formula; space group; case; method; strain energy per atom [meV/atom]; average of the two in-plane principal stresses (tension taken as positive) [GPa]
LaInGa intermetallic; P-6m2, #187; ε_biax = -1.5% in the (10-10) plane; PET-OMat-S (machine-learned potential); 3.862; -1.538
LiGaGe (lithium gallium germanide); P6_3mc, #186; ε_biax = -2% in the (0001) plane; DFT-PBEsol; 7.232; -3.492